Relaxed structures from a DFT study of CH3OH adsorbed on Ir(111) precovered with 2.5 Me-amd per nm²

They can include metastable forms and reference structures, such as a clean host or a free molecule. Learned potentials proposed many of the starting structures, and made any amorphous part.

A slab (C17H40Ir150N8O), relaxed in rev-vdW-DF2 with the first 100 atoms held:
216
Lattice="13.643 0 0 -6.8215 11.8152 0 0 0 30" pbc="T T F"
Ir 1.364 0.788 6
Ir 4.093 0.788 6
Ir 6.821 0.788 6
Ir 9.55 0.788 6
Ir 12.279 0.788 6
Ir 0 3.151 6
Ir 2.729 3.151 6
Ir 5.457 3.151 6
Ir 8.186 3.151 6
Ir 10.914 3.151 6
Ir -1.364 5.514 6
Ir 1.364 5.514 6
Ir 4.093 5.514 6
Ir 6.822 5.514 6
Ir 9.55 5.514 6
Ir -2.729 7.877 6
Ir 0 7.877 6
Ir 2.729 7.877 6
Ir 5.457 7.877 6
Ir 8.186 7.877 6
Ir -4.093 10.24 6
Ir -1.364 10.24 6
Ir 1.364 10.24 6
Ir 4.093 10.24 6
Ir 6.822 10.24 6
Ir 0 0 8.228
Ir 2.729 0 8.228
Ir 5.457 0 8.228
Ir 8.186 0 8.228
Ir 10.914 0 8.228
Ir -1.364 2.363 8.228
Ir 1.364 2.363 8.228
Ir 4.093 2.363 8.228
Ir 6.822 2.363 8.228
Ir 9.55 2.363 8.228
Ir -2.729 4.726 8.228
Ir 0 4.726 8.228
Ir 2.729 4.726 8.228
Ir 5.457 4.726 8.228
Ir 8.186 4.726 8.228
Ir -4.093 7.089 8.228
Ir -1.364 7.089 8.228
Ir 1.364 7.089 8.228
Ir 4.093 7.089 8.228
Ir 6.821 7.089 8.228
Ir -5.457 9.452 8.228
Ir -2.729 9.452 8.228
Ir 0 9.452 8.228
Ir 2.729 9.452 8.228
Ir 5.457 9.452 8.228
Ir 0 1.575 10.456
Ir 2.729 1.575 10.456
Ir 5.457 1.575 10.456
Ir 8.186 1.575 10.456
Ir 10.914 1.575 10.456
Ir -1.364 3.938 10.456
Ir 1.364 3.938 10.456
Ir 4.093 3.938 10.456
Ir 6.822 3.938 10.456
Ir 9.55 3.938 10.456
Ir -2.729 6.301 10.456
Ir 0 6.301 10.456
Ir 2.729 6.301 10.456
Ir 5.457 6.301 10.456
Ir 8.186 6.301 10.456
Ir -4.093 8.665 10.456
Ir -1.364 8.665 10.456
Ir 1.364 8.665 10.456
Ir 4.093 8.665 10.456
Ir 6.821 8.665 10.456
Ir -5.457 11.027 10.456
Ir -2.729 11.027 10.456
Ir 0 11.027 10.456
Ir 2.729 11.027 10.456
Ir 5.457 11.027 10.456
Ir 1.364 0.788 12.684
Ir 4.093 0.788 12.684
Ir 6.821 0.788 12.684
Ir 9.55 0.788 12.684
Ir 12.279 0.788 12.684
Ir 0 3.151 12.684
Ir 2.729 3.151 12.684
Ir 5.457 3.151 12.684
Ir 8.186 3.151 12.684
Ir 10.914 3.151 12.684
Ir -1.364 5.514 12.684
Ir 1.364 5.514 12.684
Ir 4.093 5.514 12.684
Ir 6.822 5.514 12.684
Ir 9.55 5.514 12.684
Ir -2.729 7.877 12.684
Ir 0 7.877 12.684
Ir 2.729 7.877 12.684
Ir 5.457 7.877 12.684
Ir 8.186 7.877 12.684
Ir -4.093 10.24 12.684
Ir -1.364 10.24 12.684
Ir 1.364 10.24 12.684
Ir 4.093 10.24 12.684
Ir 6.822 10.24 12.684
Ir 10.917 0.001 14.909
Ir 9.575 2.349 14.914
Ir 1.363 2.363 14.878
Ir 4.099 2.378 14.917
Ir 6.823 2.359 14.884
Ir 12.265 2.352 14.914
Ir -2.726 4.743 14.918
Ir 0.001 4.747 14.911
Ir 2.745 4.718 14.917
Ir 5.456 4.724 14.915
Ir 8.187 4.723 14.881
Ir -4.078 7.084 14.916
Ir -1.367 7.089 14.91
Ir 1.349 7.081 14.913
Ir 4.106 7.081 14.915
Ir 6.808 7.077 14.913
Ir 5.459 9.448 14.883
Ir -5.452 9.466 14.911
Ir -2.731 9.469 14.918
Ir 0.002 9.454 14.884
Ir 2.731 9.469 14.916
Ir -6.805 11.807 14.916
Ir -4.09 11.814 14.909
Ir -1.385 11.81 14.916
Ir 1.385 11.806 14.915
Ir 2.711 6.33 17.048
Ir 0.016 1.586 17.065
Ir 2.714 1.604 17.051
Ir 5.475 1.584 17.072
Ir 8.151 1.594 17.064
Ir -1.351 3.911 17.053
Ir 1.355 3.919 17.061
Ir 6.854 3.921 17.066
Ir 9.531 3.938 17.063
Ir 8.181 6.285 17.062
Ir -4.102 8.635 17.059
Ir -1.35 8.694 17.055
Ir 1.352 8.666 17.064
Ir 4.096 8.672 17.066
Ir 6.822 8.665 17.061
Ir -0.002 11.032 17.061
Ir 5.473 10.998 17.051
Ir 10.911 1.573 17.192
Ir 4.087 3.952 17.196
Ir -2.732 6.294 17.196
Ir -0.007 6.296 17.199
Ir 5.441 6.305 17.206
Ir -5.452 11.022 17.199
Ir -2.732 11.02 17.2
Ir 2.728 11.036 17.205
N 10.854 1.417 19.244
N 4.186 4.091 19.249
N -2.538 6.344 19.248
N -0.197 6.288 19.249
N 5.312 6.148 19.261
N -5.263 11.046 19.251
N -2.919 11.009 19.251
N 2.848 11.212 19.254
H 2.995 2.375 19.394
H 11.485 3.404 19.418
H 1.816 5.759 19.437
H 6.054 8.098 19.403
H 1.498 9.629 19.431
H -0.888 10.547 19.416
H 6.316 10.76 19.427
H 7.228 1.652 19.522
H 9.058 5.985 19.457
C 10.332 0.369 19.893
C 4.781 5.098 19.901
C -1.365 6.433 19.887
C -4.088 11.114 19.892
C 11.494 2.48 20.018
C 3.634 2.992 20.044
C 9.879 6.434 20.038
H 7.193 3.909 20.054
C 1.024 6.213 20.051
C 5.844 7.247 20.067
C 2.209 10.177 20.065
C -1.699 10.922 20.057
C 7.159 11.093 20.052
H -1.088 2.246 20.232
H 8.833 3.248 20.237
H -4.044 7.488 20.235
H 5.44 0.091 20.445
H 0.111 0.307 20.387
H 4.44 2.346 20.44
H 1.378 7.216 20.357
H 2.947 9.44 20.439
O 7.279 1.851 20.491
C 7.798 3.172 20.616
H 6.795 6.972 20.561
H 5.121 7.585 20.831
H 3.008 3.359 20.876
H 0.886 5.584 20.947
H -1.816 10.214 20.897
H 7.217 10.428 20.931
H 1.653 10.611 20.913
H 10.963 2.686 20.961
H 9.959 5.886 20.992
C 10.495 0.27 21.394
C 4.844 5.04 21.413
C -1.359 6.738 21.37
C -4.089 11.332 21.391
H -2.196 7.398 21.63
H 1.9 0.166 21.687
H 11.401 0.782 21.731
H 7.781 3.427 21.687
H -0.432 7.243 21.662
H 3.747 11.038 21.708
H -3.159 11.807 21.72
H 4.996 4.011 21.756
H 5.665 5.647 21.805
H 9.627 0.717 21.906
H 3.905 5.41 21.86
H -4.196 10.381 21.94
H -1.452 5.824 21.98

A slab (C17H40Ir150N8O), relaxed in rev-vdW-DF2 with the first 100 atoms held:
216
Lattice="13.643 0 0 -6.8215 11.8152 0 0 0 30" pbc="T T F"
Ir 1.364 0.788 6
Ir 4.093 0.788 6
Ir 6.821 0.788 6
Ir 9.55 0.788 6
Ir 12.279 0.788 6
Ir 0 3.151 6
Ir 2.729 3.151 6
Ir 5.457 3.151 6
Ir 8.186 3.151 6
Ir 10.914 3.151 6
Ir -1.364 5.514 6
Ir 1.364 5.514 6
Ir 4.093 5.514 6
Ir 6.822 5.514 6
Ir 9.55 5.514 6
Ir -2.729 7.877 6
Ir 0 7.877 6
Ir 2.729 7.877 6
Ir 5.457 7.877 6
Ir 8.186 7.877 6
Ir -4.093 10.24 6
Ir -1.364 10.24 6
Ir 1.364 10.24 6
Ir 4.093 10.24 6
Ir 6.822 10.24 6
Ir 0 0 8.228
Ir 2.729 0 8.228
Ir 5.457 0 8.228
Ir 8.186 0 8.228
Ir 10.914 0 8.228
Ir -1.364 2.363 8.228
Ir 1.364 2.363 8.228
Ir 4.093 2.363 8.228
Ir 6.822 2.363 8.228
Ir 9.55 2.363 8.228
Ir -2.729 4.726 8.228
Ir 0 4.726 8.228
Ir 2.729 4.726 8.228
Ir 5.457 4.726 8.228
Ir 8.186 4.726 8.228
Ir -4.093 7.089 8.228
Ir -1.364 7.089 8.228
Ir 1.364 7.089 8.228
Ir 4.093 7.089 8.228
Ir 6.821 7.089 8.228
Ir -5.457 9.452 8.228
Ir -2.729 9.452 8.228
Ir 0 9.452 8.228
Ir 2.729 9.452 8.228
Ir 5.457 9.452 8.228
Ir 0 1.575 10.456
Ir 2.729 1.575 10.456
Ir 5.457 1.575 10.456
Ir 8.186 1.575 10.456
Ir 10.914 1.575 10.456
Ir -1.364 3.938 10.456
Ir 1.364 3.938 10.456
Ir 4.093 3.938 10.456
Ir 6.822 3.938 10.456
Ir 9.55 3.938 10.456
Ir -2.729 6.301 10.456
Ir 0 6.301 10.456
Ir 2.729 6.301 10.456
Ir 5.457 6.301 10.456
Ir 8.186 6.301 10.456
Ir -4.093 8.665 10.456
Ir -1.364 8.665 10.456
Ir 1.364 8.665 10.456
Ir 4.093 8.665 10.456
Ir 6.821 8.665 10.456
Ir -5.457 11.027 10.456
Ir -2.729 11.027 10.456
Ir 0 11.027 10.456
Ir 2.729 11.027 10.456
Ir 5.457 11.027 10.456
Ir 1.364 0.788 12.684
Ir 4.093 0.788 12.684
Ir 6.821 0.788 12.684
Ir 9.55 0.788 12.684
Ir 12.279 0.788 12.684
Ir 0 3.151 12.684
Ir 2.729 3.151 12.684
Ir 5.457 3.151 12.684
Ir 8.186 3.151 12.684
Ir 10.914 3.151 12.684
Ir -1.364 5.514 12.684
Ir 1.364 5.514 12.684
Ir 4.093 5.514 12.684
Ir 6.822 5.514 12.684
Ir 9.55 5.514 12.684
Ir -2.729 7.877 12.684
Ir 0 7.877 12.684
Ir 2.729 7.877 12.684
Ir 5.457 7.877 12.684
Ir 8.186 7.877 12.684
Ir -4.093 10.24 12.684
Ir -1.364 10.24 12.684
Ir 1.364 10.24 12.684
Ir 4.093 10.24 12.684
Ir 6.822 10.24 12.684
Ir 0.003 0 14.885
Ir 10.91 0.017 14.915
Ir 1.364 2.364 14.876
Ir 4.092 2.382 14.912
Ir 6.824 2.363 14.879
Ir 9.549 2.357 14.913
Ir 12.26 2.35 14.918
Ir -0.001 4.725 14.883
Ir 2.732 4.73 14.919
Ir 5.446 4.72 14.913
Ir 8.2 4.717 14.909
Ir 10.896 4.709 14.914
Ir -4.085 7.105 14.913
Ir -1.362 7.094 14.881
Ir 1.379 7.079 14.914
Ir 4.084 7.079 14.918
Ir 6.823 7.107 14.909
Ir 5.476 9.442 14.912
Ir -5.449 9.451 14.926
Ir -0.004 9.471 14.914
Ir 2.733 9.452 14.882
Ir -4.073 11.807 14.917
Ir -1.37 11.813 14.91
Ir 1.348 11.803 14.919
Ir -2.742 9.465 14.956
Ir 5.471 1.611 17.047
Ir 8.178 6.271 17.043
Ir 0.017 1.574 17.073
Ir 2.704 1.597 17.061
Ir 8.149 1.566 17.06
Ir 1.333 3.915 17.064
Ir 6.823 3.929 17.066
Ir -1.334 3.96 17.064
Ir -2.7 6.287 17.063
Ir -0.012 6.293 17.066
Ir 5.488 6.314 17.06
Ir -1.344 8.62 17.06
Ir 1.368 8.671 17.059
Ir 4.081 8.682 17.062
Ir 2.736 11.012 17.064
Ir 5.46 11.027 17.057
Ir -5.476 11.074 17.061
Ir 10.922 1.574 17.193
Ir 9.555 3.925 17.192
Ir 4.096 3.963 17.196
Ir 2.736 6.309 17.191
Ir -4.098 8.63 17.191
Ir 6.84 8.661 17.199
Ir -2.729 11.047 17.189
Ir -0.011 11.023 17.201
N 10.817 1.72 19.246
N 9.608 3.725 19.243
N 4.014 4.141 19.243
N 2.822 6.157 19.246
N -4.259 8.459 19.244
N -2.569 11.232 19.238
N 7.051 8.64 19.255
N -0.235 11.05 19.255
H 12.265 0.222 19.424
H 4.782 2.208 19.408
H 8.854 5.661 19.432
H 1.465 7.74 19.398
H -2.179 8.596 19.432
H -4.65 11.087 19.42
H 1.15 2.742 19.526
H 5.043 9.174 19.463
H 1.769 10.508 19.481
C 10.122 2.668 19.884
C 3.474 5.181 19.89
C 8.209 8.412 19.885
C -1.395 11.284 19.88
C 11.497 0.702 20.049
C 4.629 3.089 20.048
C 8.921 4.742 20.033
C 2.187 7.21 20.038
C -3.035 8.205 20.003
C -3.796 11.467 20.001
H -0.896 3.609 20.141
H -2.857 7.122 20.144
C 5.827 8.677 20.053
C 0.986 11.022 20.057
H 2.843 0.728 20.171
H 8.173 0.23 20.267
H 7.883 4.439 20.275
H 5.466 7.658 20.29
H 5.624 3.39 20.43
H 0.357 4.853 20.354
H 2.919 7.956 20.4
H 3.978 11.725 20.382
O 1.041 2.864 20.5
C 0.032 3.852 20.692
H 12.009 1.141 20.92
H 3.978 2.801 20.89
H 1.629 6.798 20.896
H 9.462 4.974 20.966
H -3.046 8.707 20.985
H 5.964 9.245 20.989
H 0.845 10.479 21.007
H -3.786 10.942 20.971
C 9.891 2.541 21.375
C 3.617 5.242 21.394
C 8.175 8.07 21.361
C -1.368 11.636 21.354
H 4.581 0.417 21.635
H 6.35 0.406 21.592
H 8.889 2.898 21.64
H 7.271 7.5 21.604
H 9.039 7.463 21.647
H 9.975 1.5 21.701
H 4.606 4.879 21.702
H -0.184 3.888 21.771
H 3.502 6.262 21.773
H 2.86 4.601 21.876
H 10.622 3.133 21.951
H 8.176 8.978 21.987
H -1.356 10.733 21.988

A slab (C17H40Ir150N8O), relaxed in rev-vdW-DF2 with the first 100 atoms held:
216
Lattice="13.643 0 0 -6.8215 11.8152 0 0 0 30" pbc="T T F"
Ir 1.364 0.788 6
Ir 4.093 0.788 6
Ir 6.821 0.788 6
Ir 9.55 0.788 6
Ir 12.279 0.788 6
Ir 0 3.151 6
Ir 2.729 3.151 6
Ir 5.457 3.151 6
Ir 8.186 3.151 6
Ir 10.914 3.151 6
Ir -1.364 5.514 6
Ir 1.364 5.514 6
Ir 4.093 5.514 6
Ir 6.822 5.514 6
Ir 9.55 5.514 6
Ir -2.729 7.877 6
Ir 0 7.877 6
Ir 2.729 7.877 6
Ir 5.457 7.877 6
Ir 8.186 7.877 6
Ir -4.093 10.24 6
Ir -1.364 10.24 6
Ir 1.364 10.24 6
Ir 4.093 10.24 6
Ir 6.822 10.24 6
Ir 0 0 8.228
Ir 2.729 0 8.228
Ir 5.457 0 8.228
Ir 8.186 0 8.228
Ir 10.914 0 8.228
Ir -1.364 2.363 8.228
Ir 1.364 2.363 8.228
Ir 4.093 2.363 8.228
Ir 6.822 2.363 8.228
Ir 9.55 2.363 8.228
Ir -2.729 4.726 8.228
Ir 0 4.726 8.228
Ir 2.729 4.726 8.228
Ir 5.457 4.726 8.228
Ir 8.186 4.726 8.228
Ir -4.093 7.089 8.228
Ir -1.364 7.089 8.228
Ir 1.364 7.089 8.228
Ir 4.093 7.089 8.228
Ir 6.821 7.089 8.228
Ir -5.457 9.452 8.228
Ir -2.729 9.452 8.228
Ir 0 9.452 8.228
Ir 2.729 9.452 8.228
Ir 5.457 9.452 8.228
Ir 0 1.575 10.456
Ir 2.729 1.575 10.456
Ir 5.457 1.575 10.456
Ir 8.186 1.575 10.456
Ir 10.914 1.575 10.456
Ir -1.364 3.938 10.456
Ir 1.364 3.938 10.456
Ir 4.093 3.938 10.456
Ir 6.822 3.938 10.456
Ir 9.55 3.938 10.456
Ir -2.729 6.301 10.456
Ir 0 6.301 10.456
Ir 2.729 6.301 10.456
Ir 5.457 6.301 10.456
Ir 8.186 6.301 10.456
Ir -4.093 8.665 10.456
Ir -1.364 8.665 10.456
Ir 1.364 8.665 10.456
Ir 4.093 8.665 10.456
Ir 6.821 8.665 10.456
Ir -5.457 11.027 10.456
Ir -2.729 11.027 10.456
Ir 0 11.027 10.456
Ir 2.729 11.027 10.456
Ir 5.457 11.027 10.456
Ir 1.364 0.788 12.684
Ir 4.093 0.788 12.684
Ir 6.821 0.788 12.684
Ir 9.55 0.788 12.684
Ir 12.279 0.788 12.684
Ir 0 3.151 12.684
Ir 2.729 3.151 12.684
Ir 5.457 3.151 12.684
Ir 8.186 3.151 12.684
Ir 10.914 3.151 12.684
Ir -1.364 5.514 12.684
Ir 1.364 5.514 12.684
Ir 4.093 5.514 12.684
Ir 6.822 5.514 12.684
Ir 9.55 5.514 12.684
Ir -2.729 7.877 12.684
Ir 0 7.877 12.684
Ir 2.729 7.877 12.684
Ir 5.457 7.877 12.684
Ir 8.186 7.877 12.684
Ir -4.093 10.24 12.684
Ir -1.364 10.24 12.684
Ir 1.364 10.24 12.684
Ir 4.093 10.24 12.684
Ir 6.822 10.24 12.684
Ir 10.915 -0.001 14.915
Ir -1.357 2.361 14.883
Ir 1.367 2.379 14.918
Ir 4.095 2.36 14.883
Ir 6.828 2.378 14.915
Ir 9.55 2.362 14.887
Ir -2.726 4.73 14.88
Ir 0.019 4.715 14.916
Ir 2.732 4.728 14.909
Ir 5.475 4.715 14.916
Ir 8.186 4.726 14.914
Ir -1.365 7.109 14.916
Ir 1.383 7.077 14.915
Ir 4.081 7.079 14.91
Ir 6.837 7.078 14.913
Ir 9.54 7.076 14.917
Ir -2.726 9.449 14.91
Ir -0.016 9.442 14.913
Ir -5.458 9.452 14.884
Ir 2.729 9.472 14.91
Ir 5.457 9.469 14.911
Ir -4.079 11.804 14.917
Ir -1.377 11.805 14.909
Ir 1.378 11.808 14.915
Ir 6.807 11.808 14.917
Ir 4.096 8.642 17.048
Ir -0.007 1.572 17.066
Ir 2.733 1.58 17.062
Ir 5.456 1.573 17.061
Ir 8.201 1.583 17.07
Ir 10.922 1.618 17.066
Ir -1.38 3.939 17.072
Ir 4.108 3.91 17.055
Ir 9.589 3.921 17.069
Ir -2.725 6.281 17.069
Ir -0.032 6.304 17.05
Ir 5.438 6.313 17.054
Ir -4.125 8.661 17.052
Ir 1.364 8.665 17.051
Ir 6.822 8.666 17.064
Ir -5.456 11.024 17.062
Ir 0.018 11.054 17.051
Ir 1.361 3.942 17.203
Ir 6.817 3.944 17.201
Ir 2.719 6.302 17.193
Ir 8.171 6.3 17.198
Ir -1.362 8.67 17.193
Ir -2.728 11.027 17.207
Ir 2.731 11.025 17.193
Ir 5.452 11.021 17.209
N 6.894 4.125 19.25
N 2.674 6.135 19.244
N 8.112 6.125 19.246
N -1.435 8.818 19.247
N 2.9 10.992 19.243
N 1.493 4.114 19.255
N -2.618 10.84 19.261
N 5.243 11.014 19.261
H 3.473 0.972 19.439
H 5.524 2.556 19.418
H -0.013 7.292 19.406
H 3.334 8.109 19.436
H 8.897 8.057 19.411
H 0.833 10.685 19.388
H 7.305 10.709 19.413
H 9.506 2.388 19.459
H 0.113 2.562 19.451
C 2.187 5.067 19.887
C 7.574 5.082 19.891
C -2.095 9.784 19.897
C 4.065 11.06 19.898
C 3.326 7.182 20.029
C 8.767 7.163 20.04
C -0.774 7.778 20.035
C 1.672 10.972 20.04
C 3.612 0.086 20.075
C 0.869 3.07 20.066
C 6.234 3.099 20.058
C 6.461 10.964 20.07
H 11.118 3.856 20.254
H 4.382 6.929 20.251
H 1.6 2.305 20.388
O 9.571 2.44 20.445
H -3.87 6.842 20.373
H -1.483 6.989 20.354
H 13.508 0.127 20.536
H 8.275 0.155 20.459
H 11.655 2.167 20.472
H 6.964 2.369 20.453
H -4.205 11.617 20.464
C 10.88 2.902 20.761
H 4.265 0.368 20.919
H 5.667 3.542 20.895
H 8.164 7.452 20.918
H -0.264 8.195 20.921
H 1.731 10.232 20.859
H 6.399 10.19 20.856
H 0.364 3.488 20.953
H 2.788 7.385 20.971
C 2.45 4.922 21.371
C 7.739 4.979 21.391
C -2.268 9.676 21.398
C 4.031 11.194 21.404
H 3.414 5.371 21.638
H 10.048 0.064 21.698
H 2.482 3.866 21.66
H 7.772 3.931 21.7
H 8.677 5.444 21.713
H -2.271 8.63 21.719
H -3.216 10.127 21.714
H 4.97 11.591 21.798
H 10.918 3.05 21.852
H 6.912 5.482 21.922
H -1.457 10.193 21.938
H 3.846 10.219 21.886
H 1.67 5.413 21.977

A slab (C17H40Ir150N8O), relaxed in rev-vdW-DF2 with the first 100 atoms held:
216
Lattice="13.643 0 0 -6.8215 11.8152 0 0 0 30" pbc="T T F"
Ir 1.364 0.788 6
Ir 4.093 0.788 6
Ir 6.821 0.788 6
Ir 9.55 0.788 6
Ir 12.279 0.788 6
Ir 0 3.151 6
Ir 2.729 3.151 6
Ir 5.457 3.151 6
Ir 8.186 3.151 6
Ir 10.914 3.151 6
Ir -1.364 5.514 6
Ir 1.364 5.514 6
Ir 4.093 5.514 6
Ir 6.822 5.514 6
Ir 9.55 5.514 6
Ir -2.729 7.877 6
Ir 0 7.877 6
Ir 2.729 7.877 6
Ir 5.457 7.877 6
Ir 8.186 7.877 6
Ir -4.093 10.24 6
Ir -1.364 10.24 6
Ir 1.364 10.24 6
Ir 4.093 10.24 6
Ir 6.822 10.24 6
Ir 0 0 8.228
Ir 2.729 0 8.228
Ir 5.457 0 8.228
Ir 8.186 0 8.228
Ir 10.914 0 8.228
Ir -1.364 2.363 8.228
Ir 1.364 2.363 8.228
Ir 4.093 2.363 8.228
Ir 6.822 2.363 8.228
Ir 9.55 2.363 8.228
Ir -2.729 4.726 8.228
Ir 0 4.726 8.228
Ir 2.729 4.726 8.228
Ir 5.457 4.726 8.228
Ir 8.186 4.726 8.228
Ir -4.093 7.089 8.228
Ir -1.364 7.089 8.228
Ir 1.364 7.089 8.228
Ir 4.093 7.089 8.228
Ir 6.821 7.089 8.228
Ir -5.457 9.452 8.228
Ir -2.729 9.452 8.228
Ir 0 9.452 8.228
Ir 2.729 9.452 8.228
Ir 5.457 9.452 8.228
Ir 0 1.575 10.456
Ir 2.729 1.575 10.456
Ir 5.457 1.575 10.456
Ir 8.186 1.575 10.456
Ir 10.914 1.575 10.456
Ir -1.364 3.938 10.456
Ir 1.364 3.938 10.456
Ir 4.093 3.938 10.456
Ir 6.822 3.938 10.456
Ir 9.55 3.938 10.456
Ir -2.729 6.301 10.456
Ir 0 6.301 10.456
Ir 2.729 6.301 10.456
Ir 5.457 6.301 10.456
Ir 8.186 6.301 10.456
Ir -4.093 8.665 10.456
Ir -1.364 8.665 10.456
Ir 1.364 8.665 10.456
Ir 4.093 8.665 10.456
Ir 6.821 8.665 10.456
Ir -5.457 11.027 10.456
Ir -2.729 11.027 10.456
Ir 0 11.027 10.456
Ir 2.729 11.027 10.456
Ir 5.457 11.027 10.456
Ir 1.364 0.788 12.684
Ir 4.093 0.788 12.684
Ir 6.821 0.788 12.684
Ir 9.55 0.788 12.684
Ir 12.279 0.788 12.684
Ir 0 3.151 12.684
Ir 2.729 3.151 12.684
Ir 5.457 3.151 12.684
Ir 8.186 3.151 12.684
Ir 10.914 3.151 12.684
Ir -1.364 5.514 12.684
Ir 1.364 5.514 12.684
Ir 4.093 5.514 12.684
Ir 6.822 5.514 12.684
Ir 9.55 5.514 12.684
Ir -2.729 7.877 12.684
Ir 0 7.877 12.684
Ir 2.729 7.877 12.684
Ir 5.457 7.877 12.684
Ir 8.186 7.877 12.684
Ir -4.093 10.24 12.684
Ir -1.364 10.24 12.684
Ir 1.364 10.24 12.684
Ir 4.093 10.24 12.684
Ir 6.822 10.24 12.684
Ir -0.004 0.016 14.914
Ir 2.732 -0.001 14.877
Ir 5.46 0.016 14.911
Ir -1.362 2.36 14.908
Ir 1.346 2.357 14.912
Ir 4.094 2.365 14.909
Ir 6.803 2.365 14.941
Ir 9.55 2.36 14.883
Ir -2.709 4.714 14.912
Ir -0.009 4.715 14.911
Ir 2.742 4.714 14.918
Ir 5.451 4.713 14.925
Ir 8.182 4.725 14.896
Ir -4.091 7.109 14.908
Ir -1.361 7.087 14.884
Ir 1.369 7.104 14.912
Ir 4.095 7.088 14.877
Ir 6.828 7.104 14.912
Ir -2.743 9.444 14.911
Ir 0.016 9.444 14.912
Ir 5.474 9.446 14.915
Ir 2.729 9.455 14.906
Ir 8.184 9.451 14.908
Ir 1.379 11.804 14.914
Ir 4.081 11.799 14.916
Ir 2.7 1.551 17.049
Ir 8.206 6.276 17.05
Ir 4.109 8.643 17.05
Ir -0.027 11.027 17.049
Ir 8.194 1.578 17.064
Ir 10.883 1.568 17.053
Ir 9.558 3.93 17.062
Ir 1.381 3.962 17.058
Ir 6.871 3.959 17.115
Ir -2.723 6.306 17.056
Ir -0.004 6.303 17.059
Ir 2.74 6.311 17.061
Ir 5.446 6.316 17.057
Ir -1.365 8.66 17.056
Ir -2.746 11.028 17.06
Ir 5.454 11.024 17.064
Ir -5.452 11.052 17.051
Ir -0.006 1.583 17.197
Ir 5.441 1.564 17.201
Ir -1.358 3.942 17.204
Ir 4.076 3.937 17.192
Ir -4.098 8.658 17.205
Ir 1.355 8.67 17.207
Ir 6.822 8.658 17.191
Ir 2.715 11.027 17.2
N 6.996 8.63 19.249
N 5.153 1.599 19.256
N -0.118 1.718 19.255
N 4.12 3.694 19.29
N -1.253 3.766 19.26
N -4.303 8.657 19.261
N 1.467 8.83 19.264
N 2.621 10.87 19.259
H 1.264 0.162 19.447
H 10.149 1.016 19.419
O 6.838 4.255 19.358
H -1.907 5.74 19.43
H 0.186 7.188 19.42
H 4.937 8.281 19.382
H -2.231 8.429 19.409
H 6.513 0.042 19.54
H 5.862 4.076 19.488
H 3.486 5.654 19.596
H 7.617 2.374 19.882
C 4.377 2.493 19.865
C -0.771 2.692 19.898
C 8.164 8.687 19.898
C 2.11 9.813 19.904
C 5.603 0.438 20.019
C 0.455 0.624 20.035
H 2.256 4.444 20.016
C 5.774 8.546 20.047
H -1.97 11.443 19.996
C 10.029 0.128 20.059
H 8.678 3.794 20.112
C 3.341 4.666 20.058
C -1.816 4.847 20.065
C 0.844 7.782 20.07
C -3.09 8.599 20.074
C 7.647 3.427 20.206
H 6.529 11.647 20.234
H 10.81 4.607 20.43
H 4.213 11.671 20.434
H 1.593 7.087 20.497
H 5.522 9.515 20.519
H -2.904 9.549 20.61
H -3.126 7.775 20.809
H 5.845 7.768 20.828
H 9.387 0.407 20.914
H -1.172 5.099 20.926
H 0.232 8.2 20.889
H 0.883 0.971 20.99
H 5.84 0.7 21.065
H 3.671 4.719 21.111
C 3.793 2.184 21.226
H 2.8 2.641 21.317
H 7.302 3.525 21.25
H 3.681 1.102 21.359
C -0.993 2.572 21.393
C 8.154 8.779 21.41
C 2.268 9.723 21.408
H 12.572 1.522 21.694
H 11.723 3.074 21.689
H 2.333 8.679 21.732
H 3.177 10.235 21.741
H -4.611 9.319 21.781
H 7.261 9.301 21.77
H 8.162 7.775 21.867
H 1.412 10.183 21.932
H -0.169 3.027 21.968
H 4.416 2.568 22.052
